Simulation summary

formula; space group; theory; computed widest gap near the Fermi level [eV]; computed gap between filled and empty levels [eV]
In2Ga3P3S3; Pm; r2SCAN+D4; 1.572; 1.572